Calculated properties

scalar-relativistic PBE0 run on single gas-phase pair of neutral Cl and W atoms, lowest-energy state found, with respect to the isolated atoms (remark: not checked against measurements; lacks spin-orbit coupling, which matters here) finished: E_int at R = 1.6 Å = 5.767 eV, E_int at R = 1.8 Å = -0.572 eV, E_int at R = 2 Å = -3.297 eV
DFT-r2SCAN run on amorphous indium gallium zinc oxide with an atomic ratio of In:Ga:Zn = 4:1:1, Ga atom (bonded to 4 O; 3.03 Å from the defect) at interstitial H (charge -1; as a hydroxyl; nearest metals In at 2.4 Å, In at 2.4 Å, In at 2.5 Å, In at 2.9 Å and Ga at 3.0 Å) (remark: such values missed their lab check; a learned potential made the glass; metals trap two of the electrons, and in HSE06 such forms are almost never as stable as charge +1; includes a lasting rearrangement of the glass) finished: ⁷¹Ga quadrupolar coupling constant C_Q = 5.9 MHz, electric field gradient asymmetry parameter = 0.56
PBEsol on r2SCAN geometries run on platinum interstitial in amorphous Ta50Si20N30, largest interstitial voids as initial sites, relaxed, arithmetic mean over sites (remark: not checked against measurements; a learned potential made the glass; the glass settled further at some sites) finished: solution energy with bulk platinum as the reference state = -0.45 eV
r2SCAN+rVV10 on rescaled rev-vdW-DF2 geometries run on substitutional Al impurity at a lattice site 1.2 Å beneath the (110) surface of Rh (remark: the same calculation in rev-vdW-DF2 missed its lab check on pure metals; reference state: run without spin, though it may be magnetic) finished: impurity segregation energy, E(this site) − E(same site type 5.2 Å deep) = -0.25 eV
PBEsol on r2SCAN geometries run on lithium interstitial in amorphous CaMgSi2O6, midgap Fermi level (remark: not checked against measurements; a learned potential made the glass) finished: thermodynamically stable charge state = 1 e
PBEsol with a finer k-mesh on r2SCAN+rVV10 geometries run on shorted metal-ferroelectric-metal structure of Pca2_1 Hf0.5Zr0.5O2(111) with Ru(0001) as top and bottom electrodes, 6 cation planes thick, ordered alloy, hcp Ru strained to fit the film, abrupt single-domain model, polarization counted from cubic fluorite, polarized from bottom to top, with one O vacancy just under cation plane 6 from the bottom (by its place in the cubic fluorite), on a site that is threefold in the bulk, one per 45 Å², neutral cell (remark: not checked against measurements) finished: E_f(vacancy) (vs. O2 at 0 K, uncorrected) = 4.66 eV
DFT-HSE06 run on V_O–S complex near the a-HfO2/a-In2O3 interface, 0.6 Å from interface 1 on the amorphous In2O3 side (remark: one site in one model) finished: net magnetic moment (spin only) in charge state +2 = 0.00 Bohr magnetons, closest-neighbor bond length of the S atom, to O, charge state +2 = 1.633 Å, partial charge of the sulfur atom from intrinsic atomic orbitals, charge state +2 = 0.33 e
scalar-relativistic ωB97M-V run on single gas-phase pair of neutral Sc and Se atoms, lowest electronic state found, unrestricted calculation (remark: unlike r2SCAN's) finished: 2M_S at R = 1.2 Å = 1, 2M_S at R = 1.3 Å = 1, 2M_S at R = 1.4 Å = 1